Relaxed structures from a DFT study of interstitial H near the interface of Si3N4 on GaN(1-100)

They can include metastable forms and reference structures, such as a clean host or a free molecule. Learned potentials proposed many of the starting structures, and made any amorphous part.

A periodic cell (Ga80H19N150Si50, charge -1), relaxed in r2SCAN:
299
Lattice="12.7344 0 0 0 10.3688 0 -0.7444 -0.0573 24.4299" pbc="T T T"
Ga 4.663 2.401 0.458
Ga 10.93 2.442 0.528
Ga 7.777 2.587 0.451
N 4.522 4.464 0.518
N 1.403 9.588 0.588
Ga 1.442 2.511 0.675
N 10.81 4.462 0.739
N 1.263 4.56 0.705
N 7.676 4.616 0.687
N 10.826 9.684 0.676
N 4.736 9.689 0.838
Ga 1.229 7.68 0.903
Ga 10.813 7.725 0.938
Ga 7.704 7.725 0.964
Ga 4.53 7.761 0.978
N 7.761 9.657 0.965
N 9.325 1.95 1.528
Ga 12.521 10.328 1.53
N 3.08 1.921 1.592
N 12.524 1.91 1.55
N 6.239 1.989 1.562
Ga 2.916 5.107 1.597
Ga 3.008 10.336 1.647
Ga 9.347 0.016 1.74
Ga 6.092 5.122 1.699
Ga 9.265 5.131 1.749
Ga 12.416 5.131 1.715
N 2.892 7.069 1.691
Ga 6.218 0.056 1.805
N 6.089 7.063 1.823
N 12.389 7.093 1.849
N 9.259 7.072 1.869
Ga 9.326 2.546 3.449
Ga 12.508 2.527 3.445
N 2.954 4.5 3.442
N 12.512 9.705 3.416
Ga 3.006 2.545 3.455
Ga 6.167 2.56 3.459
N 6.115 4.499 3.506
N 9.29 4.486 3.545
N 12.472 4.478 3.518
N 2.967 9.677 3.462
N 9.344 9.705 3.546
Ga 2.919 7.719 3.557
Ga 6.118 7.743 3.627
Ga 12.459 7.753 3.628
N 6.157 9.702 3.582
Ga 9.296 7.746 3.651
N 1.387 1.916 4.368
N 4.579 1.918 4.406
N 7.747 1.923 4.407
N 10.921 1.915 4.392
Ga 1.353 5.123 4.415
Ga 4.521 5.141 4.435
Ga 1.363 10.335 4.381
Ga 4.54 10.338 4.444
Ga 10.95 10.338 4.428
Ga 7.704 5.141 4.471
Ga 10.893 5.13 4.471
N 1.341 7.081 4.465
N 4.506 7.093 4.477
N 7.698 7.091 4.523
N 10.884 7.084 4.529
Ga 7.753 10.346 4.474
Ga 1.375 2.545 6.24
N 1.365 9.686 6.225
Ga 10.923 2.541 6.263
Ga 4.561 2.558 6.264
Ga 7.738 2.555 6.272
N 1.368 4.497 6.259
N 4.54 4.509 6.271
N 7.711 4.501 6.295
N 10.898 4.49 6.301
Ga 1.353 7.729 6.297
Ga 4.526 7.741 6.312
Ga 7.709 7.738 6.343
Ga 10.893 7.729 6.344
N 4.534 9.694 6.267
N 7.742 9.691 6.284
N 10.94 9.685 6.263
N -0.209 1.904 7.19
N 2.964 1.921 7.188
N 6.145 1.928 7.21
N 9.333 1.91 7.197
Ga 2.952 5.142 7.204
Ga 6.124 5.148 7.222
Ga 9.3 5.13 7.229
Ga 12.507 5.122 7.197
N 2.939 7.095 7.217
N 6.112 7.101 7.24
N 9.294 7.082 7.246
N 12.499 7.077 7.214
Ga -0.204 10.321 7.186
Ga 2.939 10.336 7.175
Ga 6.137 10.345 7.164
Ga 9.343 10.327 7.174
Ga -0.201 2.523 9.046
Ga 9.335 2.542 9.049
Ga 2.973 2.573 9.032
N -0.221 4.475 9.037
Ga -0.252 7.715 9.036
Ga 2.941 7.746 9.038
N -0.191 9.669 9.026
N 2.95 9.7 9.011
N 6.141 9.713 8.977
N 9.335 9.669 8.987
Ga 6.152 2.582 9.063
N 2.975 4.522 9.055
N 6.134 4.525 9.064
N 9.282 4.489 9.07
Ga 9.274 7.716 9.074
Ga 6.121 7.76 9.068
Ga 4.556 0.026 9.865
Ga 10.901 5.085 9.944
N 10.881 7.037 9.938
N 1.342 7.082 9.943
Ga 7.746 10.344 9.868
Ga 10.927 10.281 9.904
N 1.41 1.899 9.995
N 7.751 1.936 10.001
N 10.939 1.865 9.972
N 4.545 1.984 10.013
Ga 1.368 5.123 9.957
Ga 7.699 5.147 10.039
Ga 4.565 5.167 10.011
N 4.523 7.118 9.98
N 7.682 7.097 10.039
Ga 1.387 10.315 9.988
N 7.749 9.68 11.641
N 4.606 9.775 11.643
Ga 1.287 7.732 11.739
N 10.94 9.581 11.692
Ga 1.454 2.52 11.829
Ga 10.966 2.452 11.818
N 10.893 4.395 11.756
N 1.398 4.466 11.788
Ga 10.825 7.64 11.753
Ga 4.48 7.818 11.77
Ga 7.79 2.594 11.853
Ga 4.556 2.671 11.865
N 7.65 4.546 11.909
N 4.601 4.619 11.887
Ga 7.64 7.756 11.886
N 1.424 9.688 11.859
Ga 6.217 0.052 12.536
N -0.31 6.96 12.635
Ga 9.351 10.143 12.612
N 6.165 1.971 12.652
Ga -0.244 4.96 12.7
N 2.846 7.104 12.704
Ga -0.238 10.244 12.744
N 9.376 1.73 12.795
N -0.101 1.848 12.754
Ga 9.325 4.958 12.779
Ga 2.934 5.168 12.757
N 9.263 6.941 12.771
Ga 3.129 10.335 12.761
N 5.99 7.375 12.941
N 3.027 1.926 12.988
Ga 6.115 5.299 13.032
H 6.156 2.149 13.658
H 11.967 9.894 14.139
Si 2.665 7.989 14.219
N 3.835 9.175 14.154
N 8.966 9.207 14.214
N -0.316 4.042 14.349
Si -0.304 7.422 14.296
Si 5.449 8.559 14.348
N 9.294 3.884 14.372
N 3.154 4.354 14.418
Si 9.277 7.549 14.438
N 6.364 9.977 14.371
Si 9.576 2.194 14.503
Si -0.114 2.381 14.453
Si 2.904 2.664 14.639
N 1.051 8.452 14.618
N 6.017 4.998 14.996
N 10.878 7.518 14.969
N 11.161 1.782 15.134
Si 7.869 10.048 15.178
N 1.393 2.154 15.398
N 0.281 6.287 15.421
H 11.164 0.849 15.532
Si 4.469 4.426 15.516
N 8.425 6.329 15.501
N 8.574 1.237 15.627
N 2.874 7.145 15.681
N 4.267 2.655 15.799
Si -0.361 4.822 15.842
N 5.576 7.58 15.753
Si 9.178 4.688 15.85
Si 6.761 6.308 16.023
H 10.932 7.291 15.954
Si 1.273 7.441 16.083
H 7.326 3.524 16.455
N 10.777 4.851 16.511
N 7.683 9.055 16.545
Si 4.192 7.118 16.676
H 6.709 8.8 16.681
N 2.232 0.116 16.882
N 8.25 3.57 16.887
N 4.256 5.376 16.983
Si 1.615 1.765 17.13
H 1.587 4.869 17.105
N 0.645 4.511 17.233
Si 8.651 1.892 17.287
Si 4.42 2.242 17.457
N 0.801 8.022 17.563
H 9.91 9.773 17.563
Si 1.042 9.723 17.83
N 6.609 6.258 17.899
Si 8.536 9.473 17.936
N 12.05 9.953 17.93
N 4.787 0.598 18.01
N 2.847 2.521 18.14
Si 10.864 5.349 18.114
N 3.843 8.1 18.069
Si 3.433 9.846 18.081
N 5.622 3.291 18.219
Si 5.367 5.091 18.239
N 7.747 0.673 18.303
N 0.238 2.009 18.273
N 10.104 2.122 18.27
N 10.908 7.043 18.292
Si 12.086 8.217 18.455
Si 11.503 1.053 18.697
Si 0.37 3.713 18.723
H 2.306 6.211 18.843
Si 6.214 0.273 19.007
N 9.333 5.141 18.966
N 8.468 8.085 18.954
N 11.576 4.234 19.239
N 2.092 9.854 19.222
Si 6.868 7.51 19.255
Si 9.962 3.527 19.399
Si 9.542 6.847 19.378
Si 3.411 6.994 19.385
N 6.046 9.003 19.392
N 4.734 5.838 19.698
Si 5.802 2.767 19.88
Si 2.758 2.89 19.858
N 1.571 4.186 19.918
H 7.501 4.361 19.87
N -0.144 8.359 20.069
H 5.322 8.928 20.102
N 11.044 0.447 20.348
N 6.021 1.172 20.485
N 4.321 3.252 20.488
Si 1.48 8.939 20.494
N 6.949 3.853 20.566
N 2.825 7.831 20.795
N 9.444 2.836 20.916
N 2.115 1.831 21.018
H 12.058 3.371 20.958
N 9.975 6.886 20.998
N 6.874 7.216 20.984
Si 4.787 4.783 21.093
H 10.663 6.158 21.214
Si 11.872 9.5 21.16
H 7.097 6.273 21.27
H 2.804 1.217 21.435
Si 10.609 1.703 21.539
N -0.646 2.531 21.524
Si 1.743 4.971 21.482
N 0.702 9.773 21.796
Si 8.017 3.239 21.862
N 3.351 5.16 21.883
Si 0.935 2.327 22.154
Si 5.881 1.016 22.269
N 1.219 6.398 22.428
Si 9.786 7.824 22.378
Si 6.954 8.285 22.407
H 11.542 3.93 22.456
Si 2.6 7.495 22.472
N 10.987 9.047 22.529
N 8.517 9.033 22.611
N 5.729 9.58 22.639
N 1.172 3.93 22.666
N 5.581 4.832 22.675
N 8.433 4.621 22.832
N 11.435 4.876 22.837
N 7.107 2.108 22.877
N 2.686 9.157 23.118
N 10.129 1.312 23.166
N 4.412 1.259 23.262
H 4.843 7.237 23.322
Si 4.067 5.176 23.421
Si 9.836 10.02 23.379
Si 1.193 10.073 23.383
Si 0.302 5.209 23.465
Si 6.987 5.334 23.522
Si 4.181 9.942 23.526
N 1.005 1.382 23.554
Si 9.936 5.163 23.579
N 3.893 6.937 23.61
N 6.815 7.049 23.622
N 9.846 6.825 23.729
H -0.087 6.744 24.106
H 6.966 9.874 24.415

A periodic cell (Ga80H19N150Si50, charge +1), relaxed in r2SCAN:
299
Lattice="12.7344 0 0 0 10.3688 0 -0.7444 -0.0573 24.4299" pbc="T T T"
Ga 4.671 2.405 0.472
Ga 10.936 2.442 0.531
Ga 7.784 2.592 0.456
N 4.532 4.468 0.539
N 1.416 9.599 0.62
Ga 1.452 2.516 0.672
N 1.278 4.565 0.72
N 7.687 4.617 0.703
N 10.839 9.691 0.697
N 10.822 4.461 0.75
Ga 1.242 7.685 0.91
Ga 10.825 7.729 0.941
N 4.737 9.696 0.863
Ga 7.714 7.727 0.969
Ga 4.54 7.767 0.981
N 7.766 9.661 0.981
N 9.333 1.955 1.544
Ga 12.529 10.334 1.535
N 3.086 1.928 1.607
N 12.534 1.917 1.562
N 6.247 1.997 1.581
Ga 2.926 5.115 1.605
Ga 9.354 0.018 1.746
Ga 6.107 5.129 1.705
Ga 12.426 5.138 1.715
N 2.905 7.075 1.709
Ga 3.017 10.342 1.653
Ga 6.225 0.062 1.811
Ga 9.276 5.136 1.752
N 6.096 7.067 1.835
N 9.269 7.077 1.879
N 12.399 7.098 1.859
Ga 12.514 2.538 3.448
N 12.521 9.716 3.426
Ga 3.016 2.556 3.462
Ga 6.177 2.571 3.468
Ga 9.335 2.557 3.454
N 2.964 4.511 3.451
N 6.121 4.51 3.515
N 12.482 4.488 3.525
N 2.972 9.69 3.472
N 9.3 4.496 3.553
Ga 2.928 7.73 3.565
Ga 6.127 7.752 3.633
Ga 12.467 7.761 3.632
N 6.164 9.712 3.591
N 9.351 9.714 3.554
Ga 9.305 7.753 3.656
N 1.394 1.928 4.371
N 4.587 1.928 4.412
N 7.756 1.932 4.413
N 10.929 1.924 4.396
Ga 1.36 5.136 4.419
Ga 4.53 5.154 4.443
Ga 1.369 10.344 4.39
Ga 4.548 10.347 4.45
Ga 10.956 10.346 4.433
Ga 10.902 5.141 4.476
Ga 7.714 5.153 4.474
N 1.35 7.094 4.472
N 4.514 7.106 4.484
N 7.706 7.103 4.529
N 10.893 7.096 4.536
Ga 7.761 10.354 4.481
Ga 1.382 2.556 6.244
N 1.371 9.697 6.227
Ga 4.569 2.568 6.27
Ga 7.746 2.565 6.278
Ga 10.93 2.551 6.267
N 1.376 4.508 6.258
N 4.547 4.519 6.274
N 7.718 4.511 6.295
N 10.906 4.5 6.302
Ga 1.36 7.739 6.305
Ga 4.534 7.751 6.321
N 4.54 9.705 6.269
N 7.749 9.701 6.287
N 10.948 9.695 6.265
Ga 7.716 7.748 6.35
Ga 10.9 7.738 6.352
Ga 6.145 -0.016 7.17
N -0.201 1.914 7.188
N 2.97 1.931 7.185
N 6.153 1.938 7.21
N 9.341 1.919 7.196
Ga -0.22 5.132 7.203
Ga 9.308 5.139 7.234
Ga 2.96 5.152 7.211
Ga 6.133 5.158 7.229
N 2.945 7.105 7.219
N 6.119 7.111 7.241
N 9.301 7.091 7.247
N 12.507 7.088 7.216
Ga -0.198 10.329 7.193
Ga 2.946 10.345 7.182
Ga 9.35 10.335 7.18
Ga 2.979 2.581 9.037
N -0.212 4.482 9.034
Ga -0.245 7.722 9.044
Ga 2.948 7.753 9.046
N -0.184 9.677 9.024
N 2.956 9.708 9.009
N 6.148 9.722 8.976
N 9.342 9.677 8.985
Ga -0.194 2.532 9.053
Ga 9.342 2.549 9.055
Ga 6.16 2.59 9.071
N 2.981 4.529 9.052
N 6.142 4.533 9.062
N 9.29 4.496 9.067
Ga 9.282 7.724 9.082
Ga 6.128 7.767 9.077
Ga 4.563 0.031 9.872
Ga 7.753 -0.02 9.875
N 10.889 7.044 9.936
N 1.349 7.089 9.943
Ga 10.933 10.286 9.911
N 1.415 1.905 9.991
N 7.758 1.942 9.998
N 10.945 1.872 9.969
N 4.551 1.989 10.008
Ga 1.375 5.13 9.964
Ga 10.909 5.092 9.951
Ga 4.573 5.174 10.017
Ga 7.706 5.153 10.046
N 4.53 7.125 9.979
N 7.689 7.104 10.036
Ga 1.394 10.32 9.995
N 7.756 9.683 11.64
N 4.613 9.778 11.642
Ga 1.294 7.734 11.748
N 10.946 9.583 11.69
Ga 1.456 2.523 11.835
Ga 10.973 2.455 11.826
N 10.9 4.397 11.754
N 1.404 4.467 11.785
Ga 10.831 7.642 11.76
Ga 4.486 7.821 11.779
Ga 7.797 2.596 11.861
Ga 4.564 2.673 11.872
N 7.658 4.548 11.906
N 4.606 4.619 11.883
Ga 7.649 7.76 11.895
N 1.43 9.691 11.855
Ga 6.224 0.051 12.543
N 6.171 1.971 12.649
N -0.303 6.961 12.632
Ga 9.358 10.146 12.62
Ga -0.237 4.961 12.708
N 2.853 7.104 12.702
N 9.381 1.735 12.79
N -0.098 1.849 12.752
Ga 9.332 4.961 12.787
Ga 2.94 5.17 12.763
N 9.269 6.944 12.766
Ga -0.231 10.245 12.752
Ga 3.136 10.336 12.765
N 5.999 7.371 12.935
N 3.032 1.929 12.978
Ga 6.121 5.301 13.039
H 6.162 2.147 13.656
N 3.841 9.174 14.147
H 11.962 9.89 14.139
Si 2.67 7.988 14.225
N 8.967 9.207 14.212
Si -0.297 7.422 14.297
N 9.3 3.887 14.372
N -0.311 4.044 14.351
N 3.164 4.351 14.416
Si 9.281 7.55 14.442
Si 5.454 8.562 14.355
N 6.369 9.978 14.372
Si 9.581 2.196 14.508
Si -0.108 2.383 14.458
Si 2.91 2.664 14.644
N 1.057 8.455 14.614
N 6.022 5.001 14.992
N 10.883 7.516 14.964
N 11.165 1.78 15.131
Si 7.875 10.049 15.184
N 1.4 2.151 15.397
N 0.289 6.288 15.42
H 11.168 0.853 15.542
Si 4.476 4.426 15.519
N 8.429 6.33 15.497
N 8.578 1.239 15.629
N 2.878 7.15 15.686
N 4.273 2.654 15.803
Si -0.356 4.826 15.849
N 5.579 7.58 15.754
Si 9.184 4.69 15.854
Si 6.768 6.313 16.027
H 10.939 7.289 15.95
Si 1.276 7.446 16.089
H 7.332 3.523 16.448
N 10.781 4.853 16.518
N 7.688 9.054 16.549
Si 4.197 7.118 16.682
H 6.713 8.809 16.689
N 2.235 0.117 16.892
N 8.253 3.571 16.886
N 4.265 5.375 16.986
Si 1.619 1.765 17.136
H 1.591 4.875 17.114
N 0.65 4.515 17.24
Si 8.651 1.893 17.293
Si 4.426 2.242 17.464
N 0.8 8.025 17.568
H 9.913 9.775 17.572
Si 1.043 9.726 17.839
N 6.615 6.262 17.902
Si 8.539 9.474 17.943
N 12.05 9.955 17.945
N 4.789 0.601 18.028
N 2.851 2.525 18.143
Si 10.867 5.347 18.124
N 3.849 8.099 18.076
Si 3.436 9.846 18.09
N 5.626 3.29 18.231
Si 5.376 5.092 18.243
N 7.747 0.673 18.311
N 0.24 2.012 18.276
N 10.102 2.123 18.281
N 10.91 7.042 18.304
Si 12.086 8.218 18.463
Si 11.505 1.058 18.703
Si 0.373 3.714 18.727
H 2.312 6.209 18.859
Si 6.218 0.273 19.021
N 9.334 5.141 18.979
N 8.468 8.087 18.966
N 2.094 9.851 19.232
N 11.579 4.231 19.251
Si 6.868 7.512 19.264
Si 9.961 3.527 19.408
Si 9.543 6.849 19.385
Si 3.42 6.994 19.392
N 6.046 9.005 19.41
N 4.748 5.841 19.705
Si 5.8 2.767 19.892
Si 2.761 2.888 19.86
N 1.574 4.183 19.932
H 7.496 4.367 19.891
N -0.144 8.362 20.081
H 5.308 8.926 20.104
N 11.056 0.462 20.369
N 6.028 1.175 20.507
N 4.32 3.252 20.505
Si 1.482 8.931 20.5
N 6.943 3.858 20.588
N 2.832 7.832 20.806
N 9.444 2.836 20.933
H 12.072 3.349 20.946
N 2.1 1.823 21.006
N 9.977 6.893 21.01
N 6.879 7.221 21
Si 4.804 4.784 21.1
H 10.681 6.178 21.215
Si 11.88 9.508 21.17
H 7.128 6.283 21.284
H 2.74 1.124 21.357
Si 1.76 4.966 21.488
Si 10.615 1.713 21.558
N -0.646 2.548 21.57
N 0.713 9.765 21.812
Si 8.02 3.242 21.874
N 3.367 5.18 21.892
Si 0.947 2.322 22.161
Si 5.884 1.022 22.287
N 1.228 6.39 22.444
Si 9.793 7.832 22.387
Si 6.957 8.291 22.416
H 11.565 3.93 22.46
Si 2.613 7.486 22.477
N 10.992 9.059 22.545
N 8.521 9.041 22.638
N 1.209 3.92 22.686
N 5.589 4.824 22.697
N 5.731 9.588 22.665
N 7.112 2.111 22.907
N 8.444 4.62 22.851
N 11.456 4.873 22.862
N 2.692 9.148 23.146
N 10.137 1.325 23.199
N 4.419 1.267 23.3
H 4.855 7.231 23.339
Si 4.077 5.177 23.43
Si 9.842 10.026 23.393
Si 1.202 10.069 23.395
Si 0.325 5.196 23.466
Si 6.996 5.336 23.53
Si 4.184 9.946 23.544
N 1.016 1.379 23.568
Si 9.95 5.167 23.583
N 3.903 6.936 23.63
N 6.821 7.051 23.636
N 9.856 6.829 23.74
H -0.05 6.782 24.106
H 6.968 9.869 24.427

A periodic cell (Ga80H19N150Si50, charge +1), relaxed in r2SCAN:
299
Lattice="12.7344 0 0 0 10.3688 0 -0.7444 -0.0573 24.4299" pbc="T T T"
Ga 4.673 2.421 0.465
Ga 10.944 2.444 0.531
Ga 7.784 2.576 0.462
N 4.541 4.468 0.539
N 1.421 9.608 0.618
Ga 1.46 2.528 0.666
N 10.82 4.465 0.747
N 1.282 4.577 0.706
N 7.689 4.617 0.707
N 10.841 9.692 0.694
Ga 1.26 7.692 0.911
Ga 10.831 7.732 0.935
Ga 4.528 7.761 0.942
N 4.738 9.698 0.858
Ga 7.714 7.749 1.025
N 7.769 9.67 0.98
N 9.339 1.958 1.543
Ga 12.541 10.339 1.532
N 3.089 1.933 1.604
N 12.538 1.923 1.559
N 6.25 1.999 1.581
Ga 2.934 5.13 1.597
Ga 3.024 10.345 1.648
Ga 9.36 0.024 1.746
Ga 6.09 5.127 1.702
Ga 12.437 5.142 1.708
N 2.901 7.084 1.741
Ga 6.215 0.066 1.809
Ga 9.281 5.135 1.756
N 6.096 7.07 1.83
N 12.4 7.102 1.847
N 9.272 7.079 1.876
Ga 12.517 2.542 3.445
N 2.963 4.514 3.448
N 12.522 9.72 3.422
Ga 3.017 2.561 3.457
Ga 6.177 2.575 3.468
Ga 9.336 2.559 3.457
N 6.122 4.514 3.514
N 12.484 4.493 3.519
N 2.973 9.699 3.473
N 9.3 4.499 3.553
Ga 2.928 7.738 3.572
Ga 6.119 7.754 3.631
Ga 12.47 7.763 3.625
N 6.165 9.715 3.588
N 9.352 9.716 3.552
Ga 9.307 7.757 3.661
N 1.395 1.932 4.37
N 4.588 1.932 4.411
N 7.757 1.935 4.412
N 10.932 1.927 4.394
Ga 1.363 5.141 4.415
Ga 4.527 5.156 4.442
Ga 1.372 10.349 4.388
Ga 10.96 10.349 4.431
Ga 4.547 10.351 4.449
Ga 10.906 5.144 4.474
Ga 7.711 5.157 4.473
N 1.345 7.099 4.476
N 4.514 7.109 4.489
N 7.705 7.107 4.526
N 10.895 7.099 4.532
Ga 7.76 10.357 4.48
Ga 1.383 2.56 6.242
N 1.371 9.701 6.226
Ga 4.569 2.572 6.269
Ga 7.746 2.568 6.278
Ga 10.931 2.555 6.266
N 1.376 4.512 6.256
N 4.548 4.522 6.273
N 7.718 4.515 6.293
N 10.907 4.503 6.299
Ga 1.358 7.743 6.306
Ga 4.534 7.754 6.323
Ga 7.716 7.751 6.349
N 4.54 9.709 6.269
N 7.749 9.704 6.285
N 10.948 9.698 6.263
Ga 10.902 7.741 6.35
Ga 6.145 -0.013 7.169
N -0.201 1.917 7.186
N 2.97 1.934 7.184
N 6.153 1.941 7.209
N 9.342 1.923 7.194
Ga -0.218 5.136 7.202
Ga 9.308 5.142 7.232
Ga 2.96 5.155 7.21
Ga 6.133 5.161 7.228
N 2.945 7.108 7.219
N 6.12 7.114 7.241
N 9.302 7.095 7.244
N 12.506 7.091 7.216
Ga -0.197 10.333 7.192
Ga 2.946 10.348 7.181
Ga 9.351 10.338 7.178
Ga 2.979 2.584 9.036
N -0.212 4.485 9.032
Ga -0.246 7.725 9.044
Ga 2.948 7.757 9.046
N -0.184 9.68 9.023
N 2.956 9.712 9.008
N 6.148 9.725 8.975
N 9.342 9.68 8.983
Ga -0.194 2.535 9.052
Ga 6.16 2.593 9.07
Ga 9.343 2.552 9.054
N 2.981 4.532 9.051
N 6.142 4.535 9.061
N 9.29 4.499 9.065
Ga 9.282 7.726 9.08
Ga 6.128 7.77 9.077
Ga 4.563 0.034 9.87
Ga 7.753 -0.017 9.873
Ga 10.909 5.094 9.95
N 10.888 7.046 9.935
N 1.349 7.092 9.943
Ga 10.933 10.289 9.91
N 1.415 1.908 9.989
N 7.758 1.945 9.997
N 10.946 1.875 9.967
N 4.551 1.992 10.007
Ga 1.375 5.133 9.963
Ga 4.572 5.176 10.016
Ga 7.706 5.156 10.044
N 4.529 7.128 9.979
N 7.69 7.106 10.035
Ga 1.394 10.323 9.994
N 7.756 9.685 11.639
N 4.612 9.78 11.641
Ga 1.294 7.737 11.747
N 10.946 9.586 11.688
Ga 1.456 2.525 11.834
Ga 10.974 2.458 11.825
N 10.899 4.4 11.752
N 1.404 4.47 11.784
Ga 10.831 7.645 11.758
Ga 4.485 7.823 11.779
Ga 7.797 2.599 11.86
Ga 4.563 2.675 11.871
N 4.606 4.622 11.882
N 7.657 4.551 11.904
Ga 7.648 7.763 11.893
N 1.429 9.693 11.853
Ga 6.223 0.053 12.541
N 6.171 1.974 12.648
N -0.303 6.963 12.63
Ga 9.358 10.148 12.618
N -0.098 1.851 12.75
Ga -0.237 4.964 12.706
N 2.852 7.106 12.703
Ga 3.136 -0.03 12.764
N 9.381 1.737 12.788
Ga 9.332 4.963 12.785
Ga 2.94 5.172 12.763
N 9.269 6.946 12.764
Ga -0.232 10.247 12.75
N 5.999 7.373 12.934
N 3.032 1.932 12.977
Ga 6.12 5.303 13.038
H 6.162 2.15 13.655
N 3.84 9.177 14.146
H 11.96 9.893 14.137
Si 2.669 7.991 14.226
N 8.966 9.209 14.21
N -0.311 4.045 14.348
Si -0.297 7.425 14.296
N 9.298 3.888 14.369
N 3.163 4.354 14.416
Si 9.281 7.552 14.44
Si 5.453 8.564 14.354
N 6.368 9.981 14.37
Si 9.581 2.198 14.506
Si -0.108 2.384 14.456
Si 2.91 2.666 14.644
N 1.056 8.458 14.614
N 6.02 5.003 14.991
N 10.883 7.518 14.962
N 11.165 1.782 15.129
Si 7.874 10.051 15.182
N 1.4 2.151 15.396
N 0.289 6.291 15.418
H 11.168 0.856 15.541
Si 4.475 4.429 15.52
N 8.428 6.332 15.494
N 8.578 1.24 15.627
N 2.877 7.155 15.689
N 4.273 2.656 15.803
Si -0.357 4.828 15.845
N 5.577 7.583 15.753
Si 9.182 4.691 15.851
H 10.938 7.294 15.949
Si 6.766 6.316 16.022
Si 1.274 7.449 16.09
H 7.33 3.524 16.445
N 10.78 4.855 16.514
N 7.686 9.056 16.546
Si 4.196 7.123 16.685
H 6.71 8.812 16.686
N 2.232 0.116 16.897
N 8.251 3.572 16.884
N 4.264 5.379 16.986
Si 1.617 1.764 17.135
H 1.588 4.879 17.113
N 0.647 4.515 17.235
Si 8.649 1.895 17.29
Si 4.424 2.244 17.464
N 0.8 8.024 17.571
H 9.911 9.774 17.572
Si 1.041 9.725 17.848
N 6.615 6.264 17.898
Si 8.536 9.476 17.941
N 12.048 9.953 17.946
N 4.787 0.603 18.032
N 2.85 2.526 18.142
Si 10.867 5.348 18.119
N 3.854 8.105 18.081
Si 3.432 9.848 18.096
N 5.623 3.296 18.232
Si 5.374 5.097 18.243
N 7.745 0.675 18.311
N 0.236 2.012 18.271
N 10.101 2.122 18.277
N 10.906 7.044 18.3
Si 12.086 8.216 18.466
Si 11.504 1.057 18.701
Si 0.371 3.714 18.722
H 2.325 6.207 18.861
Si 6.216 0.281 19.024
N 9.333 5.141 18.973
N 8.462 8.088 18.964
N 11.577 4.231 19.246
N 2.091 9.849 19.24
Si 6.861 7.51 19.254
Si 9.962 3.527 19.4
Si 9.54 6.848 19.377
Si 3.421 7.004 19.404
N 6.052 9.011 19.422
N 4.763 5.856 19.709
Si 5.796 2.78 19.893
Si 2.757 2.893 19.858
N 1.57 4.184 19.921
H 7.501 4.371 19.889
N -0.146 8.359 20.082
H 5.272 8.925 20.069
N 11.052 0.461 20.368
N 6.025 1.189 20.507
N 4.316 3.266 20.506
Si 1.485 8.924 20.515
N 6.951 3.859 20.584
N 2.836 7.836 20.815
N 9.448 2.835 20.927
H 12.068 3.355 20.944
N 2.093 1.826 20.998
N 9.972 6.889 21.003
N 6.888 7.231 21.001
Si 4.782 4.799 21.106
H 10.683 6.181 21.208
Si 11.879 9.505 21.167
H 2.708 1.095 21.325
H 7.114 6.294 21.303
Si 1.746 4.987 21.47
Si 10.62 1.714 21.554
N -0.65 2.557 21.571
N 0.701 9.776 21.81
Si 8.024 3.232 21.857
N 3.352 5.204 21.883
Si 0.947 2.332 22.158
Si 5.876 1.041 22.286
Si 6.957 8.361 22.346
N 1.19 6.404 22.392
Si 9.784 7.829 22.376
H 11.555 3.95 22.455
Si 2.647 7.461 22.504
N 10.984 9.048 22.541
N 8.516 9.04 22.636
N 1.206 3.931 22.671
N 5.571 4.847 22.701
N 5.738 9.608 22.652
N 8.444 4.619 22.837
N 7.115 2.12 22.905
N 11.446 4.893 22.86
N 2.692 9.177 23.122
N 10.138 1.324 23.195
N 4.428 1.27 23.306
Si 0.329 5.213 23.443
Si 4.045 5.258 23.439
Si 9.853 10.028 23.396
Si 1.21 10.079 23.387
Si 6.995 5.26 23.525
Si 4.178 9.942 23.536
N 1.015 1.389 23.564
Si 9.945 5.17 23.585
H 5.689 7.056 23.589
N 6.734 7.069 23.634
N 9.774 6.83 23.739
N 3.827 6.933 23.665
H -0.02 6.809 24.094
H 6.966 9.864 24.423
